CaSi (Pnma)
functional: r2SCAN
nearest neighbours (Si–Si): 2.43 Å
nearest neighbours (Ca–Si): 3.07 Å

NbNi<sub>6</sub>Ge (P-6m2)
functional: r2SCAN
nearest neighbours (Ni–Ni): 2.45 Å
nearest neighbours (Nb–Ni): 2.53 Å
nearest neighbours (Ni–Ge): 2.53 Å